## Hf5O2N5 [Cm]
DFT-r2SCAN results
R(450 nm): 20 %
R(550 nm): 21 %
R(633 nm): 21 %
R(650 nm): 21 %

## WCo₃ [No. 187]
DFT-r2SCAN results
R(450 nm): 62 %
R(550 nm): 68 %
R(633 nm): 70 %
R(650 nm): 70 %

## BaAgSi [No. 71]
DFT-r2SCAN results
R(450 nm): 40 %
R(550 nm): 48 %
R(633 nm): 55 %
R(650 nm): 56 %

## InTi₄N₃ [No. 194]
DFT-r2SCAN results
R(450 nm): 53 %
R(550 nm): 63 %
R(633 nm): 65 %
R(650 nm): 64 %

## Sr₂Au₃Ga₄Sb [No. 115]
DFT-r2SCAN results
R(450 nm): 56 %
R(550 nm): 54 %
R(633 nm): 58 %
R(650 nm): 58 %

## La₃Pd₂Zn₉ [No. 71]
DFT-r2SCAN results
R(450 nm): 58 %
R(550 nm): 59 %
R(633 nm): 63 %
R(650 nm): 63 %

## Sr₃AlSi₃ [No. 12]
DFT-r2SCAN results
R(450 nm): 44 %
R(550 nm): 44 %
R(633 nm): 43 %
R(650 nm): 42 %

## ScAgGa₂ [No. 123]
DFT-r2SCAN results
R(450 nm): 56 %
R(550 nm): 58 %
R(633 nm): 58 %
R(650 nm): 58 %

## ordered InSb₀.₁₂₅As₀.₈₇₅ [No. 216]
r2SCAN+rVV10 results
R(450 nm): 36 %
R(550 nm): 40 %
R(633 nm): 41 %
R(650 nm): 39 %

## MnAlCr₄S₈ [No. 216]
DFT-r2SCAN results
R(450 nm): 30 %
R(550 nm): 29 %
R(633 nm): 26 %
R(650 nm): 26 %

## MoSb₂S [No. 12]
DFT-r2SCAN results
R(450 nm): 49 %
R(550 nm): 48 %
R(633 nm): 47 %
R(650 nm): 46 %

## RuIr3 [I4/mmm]
DFT-r2SCAN results
R(450 nm): 75 %
R(550 nm): 74 %
R(633 nm): 75 %
R(650 nm): 75 %

## Gd₃GaO [No. 221]
DFT-r2SCAN results
R(450 nm): 50 %
R(550 nm): 56 %
R(633 nm): 61 %
R(650 nm): 61 %

## Mg₄NiGa [No. 140]
DFT-r2SCAN results
R(450 nm): 66 %
R(550 nm): 64 %
R(633 nm): 70 %
R(650 nm): 71 %

## Pd₆CuAg₂ [No. 69]
DFT-r2SCAN results
R(450 nm): 57 %
R(550 nm): 63 %
R(633 nm): 67 %
R(650 nm): 67 %

## Y₂CoZnC [No. 123]
DFT-r2SCAN results
R(450 nm): 50 %
R(550 nm): 51 %
R(633 nm): 47 %
R(650 nm): 48 %

## La₂Rh₄AuSn₃ [No. 115]
DFT-r2SCAN results
R(450 nm): 52 %
R(550 nm): 51 %
R(633 nm): 54 %
R(650 nm): 54 %

## La₂RhAg [No. 166]
DFT-r2SCAN results
R(450 nm): 47 %
R(550 nm): 48 %
R(633 nm): 56 %
R(650 nm): 56 %

## Ca₂Ag₉Zn₃ [No. 21]
DFT-r2SCAN results
R(450 nm): 71 %
R(550 nm): 77 %
R(633 nm): 82 %
R(650 nm): 83 %

## Y₃MgCuAu₂In₂ [No. 38]
DFT-r2SCAN results
R(450 nm): 51 %
R(550 nm): 54 %
R(633 nm): 59 %
R(650 nm): 60 %

## Sc5Pt2Au [Pbam]
DFT-r2SCAN results
R(450 nm): 36 %
R(550 nm): 45 %
R(633 nm): 52 %
R(650 nm): 54 %

## LaY₂Mg₃Ir₂Pt [No. 38]
DFT-r2SCAN results
R(450 nm): 56 %
R(550 nm): 54 %
R(633 nm): 58 %
R(650 nm): 58 %

## Ni₄GaGe₃ [No. 8]
DFT-r2SCAN results
R(450 nm): 44 %
R(550 nm): 51 %
R(633 nm): 54 %
R(650 nm): 54 %

## Nb₂MoCu [No. 123]
DFT-r2SCAN results
R(450 nm): 56 %
R(550 nm): 56 %
R(633 nm): 59 %
R(650 nm): 61 %